First-principles data

| Crystal | Symmetry | Case | Functional | Remark | Result |
|---|---|---|---|---|---|
| Si | Fd-3m | interstitial Ge at the Frank partial of interstitial type, Burgers vector 1/3⟨111⟩, line along ⟨110⟩, fault plane (111), core structure: 5/7 ring, with every atom fourfold, one defect per 15.4 Å of line | HSE06 on r2SCAN geometries | the same calculation in r2SCAN missed its lab check; the core shifts or is rebuilt, so it depends on the defects' spacing | binding energy to the dislocation (positive = attractive) at a Fermi level 0.19 eV above the VBM 2.19 eV; binding energy to the dislocation (positive = attractive) at a Fermi level 0.8 eV above the VBM 3.06 eV |
| GaAs | #216 | Sn_Ga at the Ga core of the 30° Shockley partial dislocation, Burgers vector 1/6⟨112⟩, line along ⟨110⟩, glide plane (111), core structure: glide set, with its core atoms paired along the line, one defect per 16.0 Å of line | HSE06 on r2SCAN geometries | the same calculation in r2SCAN missed its lab check in Si; includes the potential of a charged line, which depends on the cell | binding energy to the dislocation in charge state +1 (positive = attractive) 0.64 eV |
| SiC | P63mc | interstitial Li at the C core of the basal 30° Shockley partial, 4H polytype, Burgers vector 1/3⟨1-100⟩, line along ⟨11-20⟩, glide plane (0001), core structure: glide set, with its core atoms paired along the line, one defect per 12.3 Å of line | dielectric-dependent r2SCAN hybrid on r2SCAN geometries | the same calculation in r2SCAN missed its lab check in Si | binding energy to the dislocation in charge state +1 (positive = attractive) 0.51 eV |